Computed values

transition-state theory on HSE06-D3(BJ)//r2SCAN+rVV10 gives the reaction C-H* + RuO4 → C-(RuO4·H)* at a full inhibitor layer of acetic acid (bound by AcOH + OH* → C2H3O2* + H2O; 0.7 per nm²) on methylated a-SiO$_2$ representing SiOCH, with surface densities of 2.8 nm⁻² for Si-CH$_3$ and 1.4 nm⁻² for OH (surface cell area 1.45 nm², p = 10 Pa) (remark: not checked against measurements; one patch of a glass that a learned potential made; the product can fall back, so it assumes a further step that takes 1 s; the slab may have a lower form; with estimated vibrations) a log10 of net reaction events per site per second at 150 °C, disregarding competing reactions of -6.4, a log10 of net reaction events per site per second at 250 °C, disregarding competing reactions of -5.1 and a log10 of net reaction events per site per second at 350 °C, disregarding competing reactions of -4.2.

transition-state theory on r2SCAN+rVV10 gives the reaction N-H* + MoO2Cl2 → N-MoO2Cl* + HCl at a full inhibitor layer of acetic acid (bound by AcOH + NH2* → C2H3O2* + NH3; 4.3 per nm²) on amorphous Si$_3$N$_4$ surface with 4.3 NH$_2$ nm⁻² and 4.3 NH nm⁻² (surface cell area 1.16 nm², p = 10 Pa) (remark: not checked against measurements; its edge-sharing tetrahedra may be unusually reactive; one patch of a glass that a learned potential made; the slab has a lower form; with estimated vibrations) a log10 of net reaction events per site per second at 250 °C, disregarding competing reactions of -4.2, a log10 of net reaction events per site per second at 400 °C, disregarding competing reactions of -3.3 and a log10 of net reaction events per site per second at 550 °C, disregarding competing reactions of -2.7.

transition-state theory on rev-vdW-DF2//r2SCAN+rVV10 predicts that the reaction Hf(NMe2)4 → Hf(NMe2)3* + NMe2* (Hf(NMe2)4 = tetrakis(dimethylamido)hafnium) at a full inhibitor layer of pyridine (bound by pyridine → pyridine*; 2.5 per nm²) on clean Ru(0001) surface (surface cell area 1.57 nm², p = 10 Pa) (remark: not checked against measurements; from a constrained structure, not a true saddle; the final products' energy is unknown; with estimated vibrations) has a log10 of net reaction events per site per second at 150 °C, disregarding competing reactions of -25.1, a log10 of net reaction events per site per second at 250 °C, disregarding competing reactions of -21.6 and a log10 of net reaction events per site per second at 350 °C, disregarding competing reactions of -19.2.

transition-state theory on r2SCAN+rVV10 gives the reaction MoO2Cl2 → MoO2Cl* + Cl* at a full inhibitor layer of butanal (bound by butanal → C4H7O* + ½ H2; 5.9 per nm²), less one molecule per cell, on clean Mo(110) surface (surface cell area 1.54 nm², p = 10 Pa) (remark: not checked against measurements; from a constrained structure, not a true saddle; the adsorbed precursor is ionized, so this holds only at about one per cell; the product can fall back, so it assumes a further step that takes 1 s; the top may be a constrained point on the way into the layer; with estimated vibrations) a log10 of net reaction events per site per second at 250 °C, disregarding competing reactions of -3.2, a log10 of net reaction events per site per second at 400 °C, disregarding competing reactions of -5.7 and a log10 of net reaction events per site per second at 550 °C, disregarding competing reactions of -7.2.

transition-state theory on optB88-vdW//r2SCAN+rVV10 predicts that the reaction Si-H* + butanal → Si-(butanal·H)* on Si(100)-(2×1):H with one H per dimer atom (surface cell area 1.18 nm², p = 10 Pa) (remark: r2SCAN+rVV10 missed its lab check on sticking probabilities) has a log10 of net reaction events per site per second at 150 °C, disregarding competing reactions of -9.4, a log10 of net reaction events per site per second at 250 °C, disregarding competing reactions of -7.7, a log10 of net reaction events per site per second at 350 °C, disregarding competing reactions of -6.5 and a log10 of net reaction events per site per second at 450 °C, disregarding competing reactions of -5.7.

transition-state theory on optB88-vdW//r2SCAN+rVV10 gives the reaction SiMe3(NMe2) → SiMe3* + NMe2* (SiMe3(NMe2) = (dimethylamino)trimethylsilane) on aminated monoclinic HfO2(001), with 3.8 bridging NH2 and 3.8 bridging OH per nm² (1.06 nm² cell, gas at 10 Pa) (remark: r2SCAN+rVV10 missed its lab check on sticking probabilities; the product can fall back, so it assumes a further step that takes 1 s; the slab has a lower form; with estimated vibrations) a log10 of net reaction events per site per second at 150 °C, disregarding competing reactions of -18.2, a log10 of net reaction events per site per second at 250 °C, disregarding competing reactions of -17.7, a log10 of net reaction events per site per second at 350 °C, disregarding competing reactions of -17.4 and a log10 of net reaction events per site per second at 450 °C, disregarding competing reactions of -17.1.

transition-state theory on rev-vdW-DF2//r2SCAN+rVV10 predicts that the reaction Mo(NtBu)2(NMe2)2 → Mo(NtBu)2(NMe2)* + NMe2* (Mo(NtBu)2(NMe2)2 = bis(tert-butylimido)bis(dimethylamido)molybdenum) at a full inhibitor layer of trimethoxy(propyl)silane (bound by Si(nPr)(OMe)3 → SiC5H13O2* + CH2O* + ½ H2; 2.0 per nm²) on bare W(110) (1.48 nm² cell, gas at 10 Pa) (remark: not checked against measurements; a product has no bond to the surface, and might desorb; the inhibitors move aside, over an unknown barrier; with estimated vibrations) has a log10 of net reaction events per site per second at 150 °C, disregarding competing reactions of -39.1, a log10 of net reaction events per site per second at 250 °C, disregarding competing reactions of -32.9 and a log10 of net reaction events per site per second at 350 °C, disregarding competing reactions of -28.7.

transition-state theory on ωB97M-V//r2SCAN+rVV10 gives the reaction O-[C3H9Si]* + AlMe2(OiPr) → O-AlMe(OiPr)* + [C3H9Si]Me (AlMe2(OiPr) = isopropoxodimethylaluminium) at a full inhibitor layer of (dimethylamino)trimethylsilane (bound by SiMe3(NMe2) + H* → SiC3H9* + C2H7N; 2.7 per nm²), less one molecule per cell, on amorphous Al$_2$O$_3$ surface with an OH density of 7.2 nm⁻² (surface cell area 1.11 nm², p = 10 Pa) (remark: not checked against measurements; a higher saddle may lie on the way; one patch of a glass that a learned potential made; the slab has a lower form; with estimated vibrations) a log10 of net reaction events per site per second at 150 °C, disregarding competing reactions of -10.9, a log10 of net reaction events per site per second at 250 °C, disregarding competing reactions of -6.4 and a log10 of net reaction events per site per second at 350 °C, disregarding competing reactions of -3.2.

transition-state theory on r2SCAN+rVV10 predicts that the reaction [C4H3S]* + Ru(tmm)(CO)3 → [C4H3S]Ru(tmm)(CO)2* + CO (Ru(tmm)(CO)3 = tricarbonyl(trimethylenemethane)ruthenium) at a full inhibitor layer of thiophene (bound by thiophene → C4H3S* + ½ H2; 3.9 per nm²), less one molecule per cell, on clean (100) surface of TiN (surface cell area 1.78 nm², p = 10 Pa) (remark: not checked against measurements; an unconfirmed saddle; other bonds change too; with estimated vibrations) has a log10 of net reaction events per site per second at 150 °C, disregarding competing reactions of -12.8, a log10 of net reaction events per site per second at 250 °C, disregarding competing reactions of -9.4 and a log10 of net reaction events per site per second at 350 °C, disregarding competing reactions of -7.9.

transition-state theory on HSE06-D3(BJ)//r2SCAN+rVV10 predicts that the reaction O-[C3H9Si]* + HfCl4 → O-HfCl3* + [C3H9Si]Cl at a full inhibitor layer of (dimethylamino)trimethylsilane (bound by SiMe3(NMe2) + H* → SiC3H9* + C2H7N; 2.7 per nm²) on a-WO$_3$ surface (4.1 OH nm⁻²) representing the native oxide of tungsten (surface cell area 1.46 nm², p = 10 Pa) (remark: not checked against measurements; from a constrained structure, not a true saddle; one patch of a glass that a learned potential made; with estimated vibrations) has a log10 of net reaction events per site per second at 150 °C, disregarding competing reactions of -20.8, a log10 of net reaction events per site per second at 250 °C, disregarding competing reactions of -17.0 and a log10 of net reaction events per site per second at 350 °C, disregarding competing reactions of -14.4.

transition-state theory on optB88-vdW//r2SCAN+rVV10 predicts that the reaction RuCp2 → Ru(C5H5)* + C5H5* (RuCp2 = bis(cyclopentadienyl)ruthenium) on hydroxylated monoclinic ZrO$_2$(-111) facet bearing 4.5 bridging OH groups per square nanometer (surface cell area 1.33 nm², p = 10 Pa) (remark: r2SCAN+rVV10 missed its lab check on sticking probabilities; the product can fall back, so it assumes a further step that takes 1 s; the saddle may be that of another motion; with estimated vibrations) has a log10 of net reaction events per site per second at 150 °C, disregarding competing reactions of -17.6, a log10 of net reaction events per site per second at 250 °C, disregarding competing reactions of -16.7, a log10 of net reaction events per site per second at 350 °C, disregarding competing reactions of -16.0 and a log10 of net reaction events per site per second at 450 °C, disregarding competing reactions of -15.5.

transition-state theory on optB88-vdW//r2SCAN+rVV10 gives the reaction O-H* + Ru(EtCp)2 → O-Ru(EtCp)* + EtCpH (Ru(EtCp)2 = bis(ethylcyclopentadienyl)ruthenium) at a full inhibitor layer of acetylacetone (enol) (bound by Hacac + OH* → C5H7O2* + H2O; 2.0 per nm²), less one molecule per cell, on amorphous TiO$_2$ surface with an OH density of 4.1 nm⁻² (surface cell area 1.46 nm², p = 10 Pa) (remark: not checked against measurements; one patch of a glass that a learned potential made; with estimated vibrations) a log10 of net reaction events per site per second at 150 °C, disregarding competing reactions of -15.0, a log10 of net reaction events per site per second at 250 °C, disregarding competing reactions of -12.4 and a log10 of net reaction events per site per second at 350 °C, disregarding competing reactions of -10.7.